First-principles data

m-HfO₂, vanadium dopant on a Hf site, charge state +1, free-carrier scattering neglected, directionally averaged | HSE06 (partly with r2SCAN force constants) + T-matrix and Boltzmann transport (remark: the same calculation in r2SCAN missed its lab check on dopants that give free carriers; the defect's scattering is probably a little low; the host's anharmonic force constants fit less well than usual) | κL at 300 K with 1 × 10¹⁷ defects/cm³ 13.0 W/m·K | 300 K lattice thermal conductivity at a defect density of 1E18 cm-3 13.0 W/m·K | κph (T = 300 K, n_def = 1 × 10¹⁹ cm⁻³) 12.5 W/m·K | κph (T = 300 K, N_def = 1 × 10²⁰ cm⁻³) 9.65 W/m·K | lattice thermal conductivity at 300 K for a defect concentration of 1 × 10²¹ cm⁻³ 4.70 W/m·K
sinoite (Si₂ON₂), H dopant on an O site, each chemical potential set to the energy per atom of the pure element | r2SCAN with HSE06 band edges (remark: not checked against measurements) | midgap formation energy 6.41 eV | ground-state defect charge for EF − EV = Eg/2 1 e
gaseous MoH(CH2CHCH2)(CH3O)Cp(CO) | ωB97X-D3(BJ) | electric dipole moment 2.93 D
Au_6/Si(100)-p(2×2), clean, asymmetric dimers, best structure from the search, no reaction with the substrate | r2SCAN+rVV10 (remark: this method missed its lab check; may include a change of the surface itself; a larger cell may hold a lower, longer shape; rests on an intact structure that is metastable against reacting with the surface) | energy per atom to break the cluster up completely into isolated adatoms on the surface 0.12 eV | energy to remove one atom from the cluster as an isolated adatom 0.33 eV
reduced-density amorphous InGaZnO₄ (ρ = 5.24 g cm⁻³), O atom (bonded to 1 In, 1 Ga and 1 Zn; 3.73 Å from the defect) at an O vacancy holding one H (charge +1; as H on metal; the missing O was bonded to 2 Ga and 1 Zn; nearest metals Ga at 1.9 Å, Zn at 2.7 Å, Ga at 3.1 Å, Zn at 3.2 Å and Ga at 3.3 Å) | r²SCAN (remark: not checked against measurements; a learned potential made the glass; without the cell's charged background, about 0.2 eV higher per unit of positive charge; with the core hole its sign may differ) | initial-state chemical shift of the O 1s binding energy from its mean in the defect-free film 0.04 eV | defect-induced initial-state shift in the O 1s binding energy of the same atom 0.06 eV
wurtzite ZnO, Mg dopant on a Zn site, charge 0, atom: O with 1 Mg at 1.95 Å and 3 Zn at 1.97 to 1.98 Å, 2.0 Å from the defect | r²SCAN | QTAIM atomic charge of O in the ground state -1.36 e | defect-induced change in the Bader charge on oxygen -0.09 e
gaseous ClO2F, name: fluorodioxochlorine | PBE0-D3(BJ)//ωB97X-D3(BJ) (remark: not checked against measurements) | vertical ionization potential 12.84 eV | adiabatic ionization energy (AIE) with the cation as a loose complex of fragments 12.59 eV | vertical electron affinity EA_v 0.28 eV | AEA to a markedly elongated anion structure 2.34 eV | vertical detachment energy (VDE) of the highly stretched anion 3.81 eV
reaction cyclo[C(CH3)(SiH)CHCHCHCH]* → (MeCp)* + SiH* on Sc/Si-terminated ScSi(010) (axes c < a < b) | rev-vdW-DF2 (remark: this method missed its lab check; the program warned about an electronic state) | activation barrier relative to the adsorbed reactant 0.24 eV
single F_Mo defect on a site 0.7 Å under the stepped (321) surface of Mo, F displaced from the lattice site after relaxation | rev-vdW-DF2 (remark: metastable, as the impurity lies lower away from the site) | height h of F above the top atoms of the bare surface 0.25 Å | off-site displacement of F 1.79 Å | closest fluorine–molybdenum contact distance 2.06 Å | F Bader charge -0.72 e | maximum host-atom displacement Δr_max 0.09 Å
a-SiO₂ (normal density, bond-switching model), one He atom, single-cell bottleneck in a ring containing 11 silicon and 11 oxygen atoms, center-to-nearest-atom distance 2.53 Å in the pristine glass, closest approach 2.57 Å between He and O | rev-vdW-DF2 on r2SCAN+rVV10 geometries (remark: the same calculation in r2SCAN+rVV10 missed its lab check on average over such films; the glass is a bond-switching model) | overall permeation barrier along the optimal minimum-energy path (MEP) through the glass, referenced to the isolated gas species 0.05 eV | ETS − E_min for diffusion (TS: highest point of the easiest path through the glass, min: lowest-energy site) 0.10 eV
Ir(111)-(2×2)-O (θ = 1/4, fcc sites), O atom (bonded to 2 H, and to Ir of the surface) of intact adsorbed H2O, θ = 0.98 nm⁻² | r2SCAN ΔSCF on r2SCAN+rVV10 geometries (remark: not checked against measurements) | EB(O 1s) + Φ(adsorbate-free surface) − EB(O 1s of O bonded to 2 H in gas-phase H₂O) -0.69 eV | initial-state (IS) shift of the O 1s core-electron binding energy from that of O attached to 2 H in gaseous H₂O, corrected by adding the adsorbate-free surface's work function 3.03 eV | final-state (FS) term of the O 1s CLS (ref. O bound to 2 H in H₂O gas, adsorbate-free surface WF added) -3.72 eV
AuAl2 [Fm-3m], Cl trapped at a vacancy of Al, Cl next to 4 Au and 6 Al, including the vacancy's formation, Cl taken from HCl with release of H2, removed Al referred to the pure element | PBEsol on rescaled r2SCAN geometries (remark: not checked against measurements) | solution energy without ZPE correction 2.71 eV | zero-point-corrected dissolution energy (zero-point term from r²SCAN) 2.68 eV